Computed values

Task: estimate the r²SCAN+rVV10 result for the (100) facet of gadolinium monoantimonide (GdSb) in Fm-3m, no. 225.
Answer: workfunction 4.11 eV

Q: What does r²SCAN give for the (0001) surface of V4Ru5Zn in R-3m?
A: The workfunction is 4.63 eV.

Task: estimate the r²SCAN+rVV10 result for the (11-20) facet of SrGa5 in P6/mmm, no. 191.
Answer: workfunction 4.06 eV

Task: estimate the r²SCAN result for the (110) surface of Nd2Nb3Si4 in P21/c.
Answer: workfunction 2.56 eV

Q: What does r²SCAN give for the (10-12) facet of BaAgZn in P6_3/mmc, no. 194?
A: The workfunction is 2.65 eV.

Q: What does r²SCAN give for the (10-1) facet of Ti4Cu2In5 in P2/m, no. 10?
A: The workfunction is 4.40 eV.

Task: estimate the r²SCAN result for the (170) surface of HoNiGa2 in Cmcm (no spin).
Answer: workfunction 3.37 eV

Task: estimate the r²SCAN result for the (100) facet of NdCo9Si4 in I4/mcm, no. 140.
Answer: workfunction 3.76 eV

Task: estimate the RPBE result for the (01-12) facet of Fe3Co4Ge2 in P-3m1, no. 164.
Answer: workfunction 4.24 eV

Task: estimate the GGA-PBEsol result for the (100) facet of thorium digermanide (ThGe2) in Cmmm, no. 65.
Answer: workfunction 3.89 eV

Q: What does r²SCAN give for the (102) facet of Nb3Tc in P4/mmm, no. 123?
A: The workfunction is 4.47 eV.

Task: estimate the r²SCAN result for the (021) facet of Nb3C in Pmmn, no. 59.
Answer: workfunction 3.95 eV